DFT results

TlF in No. 57 by PBE0 => calculated min. direct gap 5.17 eV, theoretical density 7.41 g/cm^3 [expt.: density 8.36 g/cm³ (293 K)]
CaGe3Se4 in Pm by HSE06 hybrid DFT => calculated min. direct gap 1.01 eV
BaF2 in No. 129 by PBE0 => calculated min. direct gap 9.25 eV, theoretical density 5.28 g/cm^3, E_hull (compound itself excluded from the hull) 77 meV per atom [expt.: BaF2 (Fm-3m): density 4.89 g/cm³ (printed as specific gravity); BaF2 (fluorite, Fm-3m): smallest direct gap 11.0 eV (single crystal, Γ15-Γ1 interband transition, above exciton peak, reflection spectra)]
Cs2Hg3Te4 in No. 132 by HSE06 hybrid DFT => calculated min. direct gap 0.87 eV
BaMg4GeSb2 in No. 160 by HSEsol => calculated min. direct gap 0.93 eV, theoretical density 4.04 g/cm^3, E_hull (compound itself excluded from the hull) 104 meV per atom
Sr3In2P4 in Pnnm by r2SCAN meta-GGA => calculated min. direct gap 0.99 eV
Y(OH)2F in No. 2 by HSE06 hybrid DFT => calculated min. direct gap 7.06 eV
Cs3CoFeO5 in No. 20 by r²SCAN+U => calculated min. direct gap 1.86 eV
ordered Ba0.5Sr0.5Te2 in No. 97 by HSE06 hybrid DFT => calculated min. direct gap 1.97 eV
NbSiS2Br6 in No. 2 by HSE06 hybrid DFT => calculated min. direct gap 2.60 eV
TlAuHfSe3 in No. 63 by HSE06 hybrid DFT => calculated min. direct gap 1.00 eV
BaPtO3 in No. 194 by vdW-DF3-opt2 => calculated min. direct gap 1.92 eV